RPBE + a Boltzmann size-effect model run on intermetallic LuPdAl [#189], orientation-averaged, single crystal, diffuse surface scattering (p = 0) (remark: not checked against measurements; its bulk resistivity comes from a calculation that missed its lab check; the phonons aren't converged; the lattice has imaginary phonons at 295 K in one or more functionals) finished: electrical resistivity at T = 295 K for a square cross-section interconnect line with 5 nm width = 63.7 μΩ·cm, electrical resistivity at T = 295 K for a square cross-section interconnect line with 10 nm width = 47.2 μΩ·cm, electrical resistivity at T = 295 K for a square cross-section interconnect line with 20 nm width = 39.2 μΩ·cm, electrical resistivity at T = 295 K for a square cross-section interconnect line with 50 nm width = 34.7 μΩ·cm
r²SCAN + a Boltzmann size-effect model run on nickel boride (Ni2B) [#140], (110) single crystal, in-plane transport perpendicular to [1-11], fully diffuse surface scattering (p = 0) (remark: not checked against measurements; its bulk resistivity comes from a calculation that missed its lab check) finished: electrical resistivity at T = 295 K for a square cross-section interconnect line with 5 nm width = 19.8 μΩ·cm, electrical resistivity at T = 295 K for a square cross-section interconnect line with 10 nm width = 13.4 μΩ·cm, electrical resistivity at T = 295 K for a square cross-section interconnect line with 20 nm width = 10.1 μΩ·cm
r²SCAN + a Boltzmann size-effect model run on antifluorite Rh2As, (001) single crystal, in-plane transport perpendicular to [110], fully diffuse surface scattering (p = 0) (remark: not checked against measurements; its bulk resistivity comes from a calculation that missed its lab check) finished: electrical resistivity at T = 295 K for a square cross-section interconnect line with 5 nm width = 25.9 μΩ·cm, electrical resistivity at T = 295 K for a square cross-section interconnect line with 10 nm width = 15.0 μΩ·cm, electrical resistivity at T = 295 K for a square cross-section interconnect line with 20 nm width = 9.54 μΩ·cm
r²SCAN + a Boltzmann size-effect model run on vanadium boride (V3B4) [#71], monocrystalline with (111) top facet, current flow along [1-10], zero surface specularity (remark: not checked against measurements; its bulk resistivity comes from a calculation that missed its lab check) finished: electrical resistivity at T = 295 K for a square cross-section interconnect line with 5 nm width = 24.7 μΩ·cm, electrical resistivity at T = 295 K for a square cross-section interconnect line with 10 nm width = 17.2 μΩ·cm, electrical resistivity at T = 295 K for a square cross-section interconnect line with 20 nm width = 13.4 μΩ·cm
r²SCAN + a Boltzmann size-effect model run on fluorite-type CoSi2 [#225], monocrystalline with (111) top facet, current flow along [10-1], zero surface specularity (remark: not checked against measurements; its bulk resistivity comes from a calculation that missed its lab check) finished: electrical resistivity at T = 295 K for a square cross-section interconnect line with 5 nm width = 28.7 μΩ·cm, electrical resistivity at T = 295 K for a square cross-section interconnect line with 10 nm width = 18.4 μΩ·cm, electrical resistivity at T = 295 K for a square cross-section interconnect line with 20 nm width = 13.3 μΩ·cm
r²SCAN + a Boltzmann size-effect model run on intermetallic Al2CuMg [#63], monocrystalline with (001) top facet, current flow along [100], zero surface specularity (remark: not checked against measurements; its bulk resistivity comes from a calculation that missed its lab check) finished: electrical resistivity at T = 295 K for a square cross-section interconnect line with 5 nm width = 27.7 μΩ·cm, electrical resistivity at T = 295 K for a square cross-section interconnect line with 10 nm width = 16.6 μΩ·cm, electrical resistivity at T = 295 K for a square cross-section interconnect line with 20 nm width = 10.9 μΩ·cm
PBEsol + a Boltzmann size-effect model run on Cu2Cd Laves phase [P63/mmc], averaged over orientations, single crystal with fully diffuse surfaces (remark: not checked against measurements; its bulk resistivity comes from a calculation that missed its lab check) finished: electrical resistivity at T = 295 K for a square cross-section interconnect line with 5 nm width = 25.6 μΩ·cm, electrical resistivity at T = 295 K for a square cross-section interconnect line with 10 nm width = 16.2 μΩ·cm, electrical resistivity at T = 295 K for a square cross-section interconnect line with 20 nm width = 11.4 μΩ·cm, electrical resistivity at T = 295 K for a square cross-section interconnect line with 50 nm width = 8.53 μΩ·cm
r²SCAN + a Boltzmann size-effect model run on intermetallic Al5W [#182], orientation-averaged, single crystal, diffuse surface scattering (p = 0) (remark: not checked against measurements; its bulk resistivity comes from a calculation that missed its lab check) finished: electrical resistivity at T = 295 K for a square cross-section interconnect line with 5 nm width = 59.5 μΩ·cm, electrical resistivity at T = 295 K for a square cross-section interconnect line with 10 nm width = 35.4 μΩ·cm, electrical resistivity at T = 295 K for a square cross-section interconnect line with 20 nm width = 23.0 μΩ·cm, electrical resistivity at T = 295 K for a square cross-section interconnect line with 50 nm width = 15.5 μΩ·cm
r²SCAN + a Boltzmann size-effect model run on ruthenium antimonide (RuSb) [#62], (001) single crystal, in-plane transport perpendicular to [010], fully diffuse surface scattering (p = 0) (remark: not checked against measurements; its bulk resistivity comes from a calculation that missed its lab check) finished: electrical resistivity at T = 295 K for a square cross-section interconnect line with 5 nm width = 136 μΩ·cm, electrical resistivity at T = 295 K for a square cross-section interconnect line with 10 nm width = 116 μΩ·cm, electrical resistivity at T = 295 K for a square cross-section interconnect line with 20 nm width = 106 μΩ·cm
r²SCAN + a Boltzmann size-effect model run on HfRh3 [Pm-3m], (111) top surface, current in that plane and perpendicular to [10-1], single crystal with fully diffuse surfaces (remark: not checked against measurements; its bulk resistivity comes from a calculation that missed its lab check) finished: electrical resistivity at T = 295 K for a square cross-section interconnect line with 5 nm width = 26.7 μΩ·cm, electrical resistivity at T = 295 K for a square cross-section interconnect line with 10 nm width = 18.9 μΩ·cm, electrical resistivity at T = 295 K for a square cross-section interconnect line with 20 nm width = 14.9 μΩ·cm
r²SCAN + a Boltzmann size-effect model run on cubic Laves phase Al2Y, monocrystalline with (111) top facet, current flow along [10-1], zero surface specularity (remark: not checked against measurements; its bulk resistivity comes from a calculation that missed its lab check) finished: electrical resistivity at T = 295 K for a square cross-section interconnect line with 5 nm width = 60.1 μΩ·cm, electrical resistivity at T = 295 K for a square cross-section interconnect line with 10 nm width = 44.7 μΩ·cm, electrical resistivity at T = 295 K for a square cross-section interconnect line with 20 nm width = 36.3 μΩ·cm
PBEsol + a Boltzmann size-effect model run on LiPtGa2 [Fm-3m], averaged over orientations, single crystal with fully diffuse surfaces (remark: not checked against measurements; its bulk resistivity comes from a calculation that missed its lab check) finished: electrical resistivity at T = 295 K for a square cross-section interconnect line with 5 nm width = 31.1 μΩ·cm, electrical resistivity at T = 295 K for a square cross-section interconnect line with 10 nm width = 20.3 μΩ·cm, electrical resistivity at T = 295 K for a square cross-section interconnect line with 20 nm width = 14.8 μΩ·cm, electrical resistivity at T = 295 K for a square cross-section interconnect line with 50 nm width = 11.6 μΩ·cm
r²SCAN + a Boltzmann size-effect model run on half-Heusler MgAuSn, monocrystalline with (110) top facet, current flow along [1-10], zero surface specularity (remark: not checked against measurements; its bulk resistivity comes from a calculation that missed its lab check) finished: electrical resistivity at T = 295 K for a square cross-section interconnect line with 5 nm width = 32.7 μΩ·cm, electrical resistivity at T = 295 K for a square cross-section interconnect line with 10 nm width = 19.8 μΩ·cm, electrical resistivity at T = 295 K for a square cross-section interconnect line with 20 nm width = 13.2 μΩ·cm
r²SCAN + a Boltzmann size-effect model run on V2AlC MAX phase [P63/mmc], (10-10) top surface, current along [-12-10], single crystal with fully diffuse surfaces (remark: not checked against measurements; its bulk resistivity comes from a calculation that missed its lab check) finished: electrical resistivity at T = 295 K for a square cross-section interconnect line with 5 nm width = 26.9 μΩ·cm, electrical resistivity at T = 295 K for a square cross-section interconnect line with 10 nm width = 20.4 μΩ·cm, electrical resistivity at T = 295 K for a square cross-section interconnect line with 20 nm width = 17.0 μΩ·cm
r²SCAN + a Boltzmann size-effect model run on CrB-type HfAl [Cmcm], (101) top surface, current along [10-1], single crystal with fully diffuse surfaces (remark: not checked against measurements; its bulk resistivity comes from a calculation that missed its lab check) finished: electrical resistivity at T = 295 K for a square cross-section interconnect line with 5 nm width = 62.4 μΩ·cm, electrical resistivity at T = 295 K for a square cross-section interconnect line with 10 nm width = 44.5 μΩ·cm, electrical resistivity at T = 295 K for a square cross-section interconnect line with 20 nm width = 35.9 μΩ·cm
r²SCAN + a Boltzmann size-effect model run on B31 NiSi, (001) single crystal, in-plane transport perpendicular to [010], fully diffuse surface scattering (p = 0) (remark: not checked against measurements; its bulk resistivity comes from a calculation that missed its lab check) finished: electrical resistivity at T = 295 K for a square cross-section interconnect line with 5 nm width = 20.7 μΩ·cm, electrical resistivity at T = 295 K for a square cross-section interconnect line with 10 nm width = 15.2 μΩ·cm, electrical resistivity at T = 295 K for a square cross-section interconnect line with 20 nm width = 12.1 μΩ·cm